DFT results

DFT (LDA) gives Hg₆S₅Se (#21) (remark: doubtful: it includes the strain energy of another functional's geometry) a formation energy from the elements of -0.2 eV/atom. hybrid DFT (HSE06) gives PtNi₃SiGe (#187) (in the unit cell of CoNi₃SiGe) a calculated bandgap energy of 0.0 eV. PBEsol+DMFT gives χ-WCo₃ ((101̄0) in-plane biaxial strain of +0.8%) a calculated bandgap energy of 0.0 eV. DFT (r2SCAN) predicts that MgCd2Sn2S5 (R-3m) has an electron effective mass m* of 0.24 m0. DFT (r2SCAN) predicts that TiMoN₂ (#166) has a lattice parameter a of 2.997 Å, a c of 15.10 Å, a mass density of 7.286 g cm⁻³ and a mean nearest-neighbor separation of 2.115 Å. PBEsol+SOC gives Mn₂HfZr₂S₈ (#12) a net magnetic moment μ of 0.7 μB/atom. r2SCAN+rVV10 gives Ge₂H₄O₂SSe (#7) a formation energy from the elements of -0.3 eV/atom. MACE-MPA-0 (machine-learned potential) predicts that In2SiO5 (Pnma) (remark: without LO-TO splitting) has a top zone-centre optical mode of 1001 cm^-1.